Simulation summary

HSE gives RbLuGeSe3 [P21/m] a computed band gap of 1.54 eV.
HSE gives AgBi2F12 [P-1] a computed band gap of 2.86 eV.
r²SCAN gives monoclinic FeIr₂Cu [C2/m] a computed band gap of 0.00 eV.
HSE predicts that Na4BaO3 [Cc] has a computed band gap of 3.00 eV.
HSE predicts that tetragonal AgRh₂F₁₁ [I4/mcm] has a computed band gap of 1.08 eV.
r²SCAN predicts that monoclinic Li₃YPu₂S₆ [C2/m] has a computed band gap of 0.89 eV.
HSE predicts that triclinic CrV₂O₆ [P-1] has a computed band gap of 2.76 eV.
r2SCAN+rVV10 predicts that rhombohedral RaPdCl₆ [R-3m] has a computed band gap of 0.87 eV.